DFT results

sX-LDA predicts that MgCd₃ZnS₃Se₂ (Cm) (remark: doubtful: it includes the strain energy of another functional's geometry) has a formation energy referenced to the Cm phases of Cd₄ZnS₃Se₂ and Mg₄ZnS₃Se₂ of 5.643 meV atom⁻¹.

PBEsol predicts that Pd2In3 (P-3m1) has a density of states within about 0.4 eV of the Fermi energy of 0.282 states/eV per atom.

HSE06 predicts that V₇Sn (100) (I4/mmm) (4.3 Å thick film) has a computed band-gap energy of 0.00 eV.

LDA predicts that Si replacing In (Si_In) (next to 2 P and 2 Sb) in In₄P₃Sb (Pmm2) (substitution level 1/16) (remark: doubtful: it includes the strain energy of another functional's geometry) has a substitutional energy of 0.98 eV.

PBEsol gives Sr₃Al₃Si₂NbO₁₄ (P321) a formation energy from the elements of -3.04 eV/atom.

HSE06 predicts that Co₂NiAgAl₄ (100) (Cmmm) (9.1 Å thick film) has a computed band-gap energy of 0.00 eV.

MACE-MPA-0 (machine-learned potential) predicts that CuSn₂As₃ (Cc) has a softest optical mode frequency at q = 0 (negative if unstable) of 39.12 cm-1.

PBEsol predicts that Pb₃Zr₂SnO₉ (Cm) has a CBM effective mass of 0.36 m₀.